When orthorhombic HfAu₅ [No. 65] is calculated with PET-OMat-S (machine-learned potential), the incompressibility is 136 GPa. We ran vdW-DF-cx on orthorhombic WMoRuCo [No. 25] (remark: doubtful: it includes the strain energy of another functional's geometry) and found that its E_f is 0.07 eV per atom. When tetragonal TiTaNiSi₅ [No. 123] is calculated with WC, the computed band gap is 0.00 eV. We ran DFT (LDA) on orthorhombic WAs₂ [No. 36] (uniaxial strain ε = -1% along [001]) and found that its density of states within about 0.2 eV of the Fermi energy is 0.218 states/eV per atom. We ran WC on tetragonal TiNbMo₆ [No. 123] and found that its density of states within about 0.2 eV of the Fermi energy is 0.618 states/eV per atom. When monoclinic K₄ThSe₄ [No. 12] is calculated with SCAN, the computed band gap is 2.22 eV. We ran r2SCAN+D3(BJ) on rhombohedral Al₂SnI₆ [No. 146] and found that its average volume per atom is 41.0 Å^3/atom. We ran hybrid DFT (HSE06) on orthorhombic CaPb₂Zr₃O₉ [No. 65] (at a pressure of 4.5 GPa) and found that its average volume per atom is 13.8 Å^3/atom.